With DFT-r2SCAN, we obtain for ordered Hf₀.₂Zr₀.₈C in I4/mmm a phonon-limited resistivity at 300 K of 19 μΩ cm.